PBEsol+DMFT run on RhSn2 in I4/mcm, As substitutional on Sn, 6.25% As substitution finished: largest persistent d-electron local moment in the paramagnet = 0.060 Bohr magnetons, highest instantaneous on-site magnetic moment of the d electrons = 1.165 Bohr magnetons
PBEsol+DMFT run on Co2AuSn in Pmmm, neutral Sn vacancy, in-plane biaxial strain of +1%, (100)-oriented ({110} in the tetragonal setting), supercell size 32 atoms finished: largest persistent d-electron local moment in the paramagnet = 1.224 Bohr magnetons, highest instantaneous on-site magnetic moment of the d electrons = 1.706 Bohr magnetons
PBEsol+DMFT run on Sc2Ru3Co in R-3m, neutral Sc-on-Ru antisite, 24-atom cell finished: largest persistent d-electron local moment in the paramagnet = 0.415 Bohr magnetons, highest instantaneous on-site magnetic moment of the d electrons = 1.531 Bohr magnetons
PBEsol+DMFT run on VMnAl2, (110)-oriented film, ≈12 Å thick, Al → Si substitution at the outermost Al sites finished: largest persistent d-electron local moment in the paramagnet = 1.085 Bohr magnetons, highest instantaneous on-site magnetic moment of the d electrons = 2.281 Bohr magnetons, quasiparticle mass enhancement factor m*/m_b = 1.688